Simulation summary

r2SCAN meta-GGA gives C₂NaO₆Sc (R3̄, No. 148) a density of 2.83 g/cm³, an energy above competing phases of -106 meV/atom and a cohesive energy of 5.98 eV/atom.
r2SCAN meta-GGA predicts that Ga₂LaNi₃ (P6/mmm, No. 191) has a density of 8.08 g/cm³, an energy above competing phases of 13 meV/atom, a cohesive energy of 4.43 eV/atom and a states at Fermi level of 0.54 per eV per atom.
r2SCAN meta-GGA gives F₆Li₂Ti (P4₂/mnm, No. 136) a density of 3.08 g/cm³ and a cohesive energy of 4.96 eV/atom.
r2SCAN meta-GGA predicts that TiFe2Co5 (P4/mmm) has a density of 8.03 g/cm³, an energy above competing phases of 43 meV/atom, a cohesive energy of 4.88 eV/atom and a states at Fermi level of 0.86 per eV per atom.
r2SCAN meta-GGA predicts that Ce3B10C4 (Amm2) has a density of 5.21 g/cm³, an energy above competing phases of 57 meV/atom, a cohesive energy of 6.62 eV/atom and a states at Fermi level of 0.41 per eV per atom.
r²SCAN+rVV10 gives MnSb₂Te₄ (R3̄m, No. 166) a density of 6.29 g/cm³, an energy above competing phases of 7 meV/atom and a cohesive energy of 2.97 eV/atom.
r²SCAN+rVV10 gives Rb2K2Nb4V2O17 (P-3m1) a density of 4.21 g/cm³, an energy above competing phases of 46 meV/atom and a cohesive energy of 6.01 eV/atom.
r2SCAN meta-GGA gives Ca₃Li₅MnN₆ (P31m, No. 157) a density of 2.79 g/cm³, an energy above competing phases of 27 meV/atom and a cohesive energy of 3.83 eV/atom.
r2SCAN meta-GGA gives monoclinic WO2 (P21/c) a density of 10.77 g/cm³, an energy above competing phases of 2 meV/atom, a cohesive energy of 6.64 eV/atom and a states at Fermi level of 0.13 per eV per atom. As measured, it has a density of 10.8 g/cm³ and a cohesive energy of 6.6854 eV per atom (monoclinic, 0 K).
r²SCAN+D4 predicts that AsCl₃O (Pnma, No. 62) has a density of 2.57 g/cm³ and an energy above competing phases of 19 meV/atom.
r²SCAN+rVV10 gives BaCl₅Tl₃ (P2₁2₁2₁, No. 19) a density of 5.74 g/cm³, an energy above competing phases of 14 meV/atom and a cohesive energy of 3.57 eV/atom.
DFT (PBE) predicts that ScCrHfO5 (Cc) has a density of 6.28 g/cm³ and a cohesive energy of 6.74 eV/atom.
r²SCAN+rVV10 predicts that CaY2ThTe6 (Pmc21) has a density of 6.45 g/cm³, an energy above competing phases of 32 meV/atom and a cohesive energy of 4.85 eV/atom.
r2SCAN meta-GGA predicts that Fe₂Ge₂La (I4/mmm, No. 139) has a density of 7.18 g/cm³, an energy above competing phases of 43 meV/atom, a cohesive energy of 4.64 eV/atom and a states at Fermi level of 0.55 per eV per atom.
DFT (PBE) predicts that B₅Ir₁₁Sc₄ (P4/m, No. 83) has a density of 14.33 g/cm³, an energy above competing phases of 37 meV/atom, a cohesive energy of 7.09 eV/atom and a states at Fermi level of 0.60 per eV per atom.
r2SCAN meta-GGA gives HgZr (Pm3̄m, No. 221) (spin-restricted) a density of 11.29 g/cm³, a cohesive energy of 3.29 eV/atom and a states at Fermi level of 0.151 per eV per atom.
r2SCAN meta-GGA predicts that Na2Ir4CdGe3 (P4mm) has a density of 10.38 g/cm³, a cohesive energy of 4.56 eV/atom and a states at Fermi level of 0.28 per eV per atom.
r2SCAN meta-GGA predicts that Au₂MgSn₃ (Pn3̄m, No. 224) has a density of 9.04 g/cm³, an energy above competing phases of 39 meV/atom, a cohesive energy of 3.30 eV/atom and a states at Fermi level of 0.36 per eV per atom.
DFT (PBE) predicts that Be₂OsTa (Fm3̄m, No. 225) has a density of 13.49 g/cm³, an energy above competing phases of 200 meV/atom, a cohesive energy of 6.10 eV/atom and a states at Fermi level of 0.31 per eV per atom.
r2SCAN meta-GGA predicts that CoMnPt₂ (P4/mmm, No. 123) has a density of 14.86 g/cm³, an energy above competing phases of 36 meV/atom, a cohesive energy of 5.26 eV/atom and a states at Fermi level of 0.38 per eV per atom.
r²SCAN+U predicts that CaCs₂F₁₄FeZr₂ (Amm2, No. 38) has a density of 4.15 g/cm³ and an energy above competing phases of 15 meV/atom.
r²SCAN+U predicts that K₆Lu₅O₁₂V (P3̄m1, No. 164) has a density of 6.34 g/cm³ and an energy above competing phases of 34 meV/atom.
r2SCAN meta-GGA gives Ir₃Mn₂ (I4/mmm, No. 139) a density of 16.62 g/cm³, an energy above competing phases of 28 meV/atom, a cohesive energy of 5.92 eV/atom and a states at Fermi level of 0.68 per eV per atom.
DFT (PBE) gives Sr3CdPb2 (P-3m1) a density of 6.32 g/cm³, an energy above competing phases of 32 meV/atom, a cohesive energy of 2.40 eV/atom and a states at Fermi level of 0.62 per eV per atom.
r²SCAN+rVV10 gives Cl₂Co (Pa3̄, No. 205) a density of 3.95 g/cm³, an energy above competing phases of 144 meV/atom and a cohesive energy of 3.47 eV/atom. When Cl2Co (C19, R-3m) is measured, the density is 3.367 g/cm³. When Cl2Co (R-3m) is measured, the cohesive energy is 3.42 eV per atom (heats of formation).
r²SCAN+rVV10 gives scheelite-type KO₄Tc (I4₁/a, No. 88) a density of 3.43 g/cm³, an energy above competing phases of -154 meV/atom and a cohesive energy of 5.03 eV/atom.
r2SCAN meta-GGA gives CmTa₄C₅ (R3̄m, No. 166) a density of 14.29 g/cm³, an energy above competing phases of -1 meV/atom, a cohesive energy of 7.97 eV/atom and a states at Fermi level of 0.25 per eV per atom.
r²SCAN+rVV10 gives C₂ClPTa₄ (P3̄m1, No. 164) a density of 11.74 g/cm³, a cohesive energy of 7.60 eV/atom and a states at Fermi level of 0.361 per eV per atom.
r2SCAN meta-GGA gives AsHNbTh (P4/nmm, No. 129) a density of 9.36 g/cm³, an energy above competing phases of 131 meV/atom, a cohesive energy of 5.20 eV/atom and a states at Fermi level of 0.52 per eV per atom.
r2SCAN meta-GGA predicts that AsGaSc₄ (I422, No. 97) has a density of 4.27 g/cm³, an energy above competing phases of 124 meV/atom, a cohesive energy of 4.35 eV/atom and a states at Fermi level of 0.77 per eV per atom.
DFT (PBE) gives GaPtZr (P6̄2c, No. 190) a density of 11.06 g/cm³, an energy above competing phases of -105 meV/atom, a cohesive energy of 5.77 eV/atom and a states at Fermi level of 0.41 per eV per atom.
r2SCAN meta-GGA predicts that Mg₆Ni₂₃ (Fm3̄m, No. 225) has a density of 6.93 g/cm³, an energy above competing phases of 56 meV/atom, a cohesive energy of 4.09 eV/atom and a states at Fermi level of 0.98 per eV per atom.